DFT results

With r2SCAN on HSE06 geometries, we obtain for Alᵢ in diamond cubic silicon in Fd3̄m, No. 227 (charge +2, spin 1/2, about Td symmetry, nucleus: Si with 4 Si at 2.35 to 2.36 Å, 9.73 Å from the atom with the most spin, mean of 12 alike) a Voronoi spin population of the atom of 0.004 electrons.